{"formula": "ordered MnAs₀.₅P₀.₅", "sg": "Pmc2₁", "case": "3/3 superlattice", "xc": "PET-OMat-S (machine-learned potential)", "formation enthalpy [eV/atom]": -0.48}
{"formula": "TaInSeS", "sg": "Pmm2", "case": "1/1 superlattice", "xc": "PBEsol", "formation enthalpy [eV/atom]": -0.79}
{"formula": "PdPtAs₄", "sg": "P-1", "case": "1/1 superlattice", "xc": "MACE-MPA-0 (machine-learned potential)", "formation enthalpy [eV/atom]": -0.31}
{"formula": "Fe₂CuNi", "sg": "P4/mmm", "xc": "PBEsol", "remark": "doubtful: it includes the strain energy of another functional's geometry", "formation enthalpy [eV/atom]": 0.07}
{"formula": "Co4Mn2TiSb", "sg": "P4/nmm", "case": "2 + 2 superlattice", "xc": "PBE", "formation enthalpy [eV/atom]": -0.20}
{"formula": "CuPt-ordered GaSb₀.₅As₀.₅", "sg": "R3m", "xc": "PET-OMat-S (machine-learned potential)", "formation enthalpy [eV/atom]": -0.21}
{"formula": "Na₂BiSbS₃Te", "sg": "Cm", "case": "2/2 superlattice", "xc": "PET-OMat-S (machine-learned potential)", "formation enthalpy [eV/atom]": -0.63}
{"formula": "PdPtCd₄Zn₂", "sg": "Pmm2", "case": "1/1 superlattice", "xc": "r²SCAN", "formation enthalpy [eV/atom]": -0.22}
{"formula": "Zr₄C₂SeS", "sg": "P-3m1", "case": "2/2 superlattice", "xc": "PBEsol", "formation enthalpy [eV/atom]": -1.43}
{"formula": "PtPdSe₄", "sg": "P2/m", "xc": "PBE+D3(BJ)", "formation enthalpy [eV/atom]": -0.34}
{"formula": "ZrNbCN", "sg": "Pmm2", "case": "2/2 superlattice", "xc": "WC", "remark": "doubtful: it includes the strain energy of another functional's geometry", "formation enthalpy [eV/atom]": -1.33}
{"formula": "Zn6SSe5", "sg": "Cm", "xc": "PBEsol+D3", "remark": "doubtful: it includes the strain energy of another functional's geometry", "formation enthalpy [eV/atom]": -0.67}
{"formula": "WNbMo₂", "sg": "Fm-3m", "xc": "r²SCAN", "remark": "doubtful: it includes the strain energy of another functional's geometry", "formation enthalpy [eV/atom]": -0.11}
{"formula": "Al₂VSbO₈", "sg": "P3m1", "case": "1/1 superlattice", "xc": "AM05", "remark": "doubtful: it includes the strain energy of another functional's geometry", "formation enthalpy [eV/atom]": -2.16}
{"formula": "ordered W₀.₅Mo₀.₅N", "sg": "P6₃/mmc", "xc": "PBEsol", "formation enthalpy [eV/atom]": -0.56}
{"formula": "LaThZn₄", "sg": "Pmma", "case": "2/2 superlattice", "xc": "MACE-MPA-0 (machine-learned potential)", "formation enthalpy [eV/atom]": -0.32}
{"formula": "Fe₂Co₂NiPd", "sg": "P3m1", "case": "1/1 superlattice", "xc": "PBEsol", "formation enthalpy [eV/atom]": 0.10}
{"formula": "GST124", "case": "2D slab", "xc": "TPSS", "remark": "doubtful: it includes the strain energy of another functional's geometry", "formation enthalpy [eV/atom]": -0.11}
{"formula": "antimony sulfide iodide", "sg": "Pnma", "xc": "PET-OMat-S+D3(BJ) (machine-learned potential)", "formation enthalpy [eV/atom]": -0.55, "expt.": "SbSI (phase not stated): formation enthalpy -25.4 kcal/mol (vapour pressure measurement)"}
{"formula": "SnPbSi₄Ge₆", "sg": "Pmm2", "case": "1/1 superlattice", "xc": "SCAN", "remark": "doubtful: it includes the strain energy of another functional's geometry", "formation enthalpy [eV/atom]": 0.10}
{"formula": "molybdenum(IV) sulfide", "case": "2D slab", "xc": "PBE+D3(BJ)", "formation enthalpy [eV/atom]": -0.93}
{"formula": "Mo₄NiPtAg₂", "sg": "Pmm2", "case": "2/2 superlattice", "xc": "PBE", "formation enthalpy [eV/atom]": 0.23}
{"formula": "WGe2", "sg": "I4/mmm", "xc": "PBE", "formation enthalpy [eV/atom]": 0.06}
{"formula": "Li₂Zn₃Te₄", "sg": "P-43m", "xc": "LDA", "formation enthalpy [eV/atom]": -0.58}
{"formula": "ScNbRu2", "sg": "Fm-3m", "xc": "PBEsol", "formation enthalpy [eV/atom]": -0.52}
{"formula": "LuAuGe", "sg": "P63mc", "xc": "rev-vdW-DF2", "formation enthalpy [eV/atom]": -0.77}
{"formula": "In₂NaLiO₂", "sg": "P4/mmm", "case": "1/1 superlattice", "xc": "TPSS", "remark": "doubtful: it includes the strain energy of another functional's geometry", "formation enthalpy [eV/atom]": -0.99}
{"formula": "Sc₂InN₃", "sg": "P3m1", "xc": "PBE", "formation enthalpy [eV/atom]": -1.10}
{"formula": "Cd₄TeSSe₂", "sg": "P2/m", "case": "2/2 superlattice", "xc": "PBE", "formation enthalpy [eV/atom]": -0.42}
{"formula": "CsSnBr₂Cl", "sg": "P4/mmm", "xc": "MS2", "remark": "doubtful: it includes the strain energy of another functional's geometry", "formation enthalpy [eV/atom]": -1.38}
{"formula": "Sc₂Ta₂AuAg", "sg": "Cm", "xc": "PBEsol", "remark": "doubtful: it includes the strain energy of another functional's geometry", "formation enthalpy [eV/atom]": -0.08}
{"formula": "TaWMo₄", "sg": "Cmme", "case": "2/2 superlattice", "xc": "LAK", "remark": "doubtful: it includes the strain energy of another functional's geometry", "formation enthalpy [eV/atom]": -0.02}